DFT results

When the complex formed by a carbon-for-boron substitution and hydrogen in an interstitial position (C_B–H_i) in zinc-blende boron nitride (charge -1, spin 1/2, about Cs symmetry, nucleus: B with 4 N at 1.54 to 1.57 Å, 2.43 Å from the atom with the most spin, mean of 2 alike) is calculated with HSE06 (remark: this charge is never the stable one; in a test radical the isotropic part was over 25% off the all-electron value), the boron-11 hyperfine tensor eigenvalue closest to zero is 14.6 MHz, the ¹¹B principal hyperfine component A_2 (intermediate in magnitude) is 15.7 MHz, the largest-magnitude principal value of the ¹¹B hyperfine tensor is 21.0 MHz and the core-polarization contribution to the ¹¹B isotropic hyperfine coupling constant is -1.59 MHz.